First-principles data

crystal, space group, theory, result
C17H15N2O3P, P-1, r²SCAN+rVV10, "electrons per atom (filled shells, O 2p) 4.6; band centre from the valence band top (filled shells, O 2p) -3.29 eV; electrons per atom (filled shells, N 2p) 3.8; band centre from the valence band top (filled shells, N 2p) -5.12 eV"
BaSmCuS3, Cmcm, r2SCAN meta-GGA, shear modulus 25.4 GPa; Young's modulus 66.1 GPa; Poisson ratio 0.30; density 5.18 g/cm³; hydrostatic bulk modulus 55.5 GPa; universal anisotropy index 3.4
FePt2Zr, P4/mmm, r2SCAN meta-GGA, permittivity at 633 nm (ε1) 8.6; permittivity at 633 nm (ε2) 33
F6PbTc, C2/m, r2SCAN meta-GGA, calculated least direct gap 2.85 eV; calculated band gap with spin-orbit coupling 2.68 eV
Cr2GeC MAX phase, P63/mmc, r2SCAN meta-GGA, mean Bader basin volume (Cr) 9.3 Å³; mean Bader basin volume (Ge) 18.7 Å³; mean Bader basin volume (C) 10.4 Å³
Ca3MgN2, C2/m, r²SCAN+rVV10, permittivity at 633 nm (ε1) 5.9; permittivity at 633 nm (ε2) 2.7
C17H14O5S, P-1, r²SCAN+rVV10, distance to the next valence band 0.06 eV
CaCl6CsMn, C2, r²SCAN+U+rVV10, mean Bader basin volume (Cs) 39.0 Å³; mean Bader basin volume (Ca) 13.2 Å³; mean Bader basin volume (Mn) 9.6 Å³; mean Bader basin volume (Cl) 33.1 Å³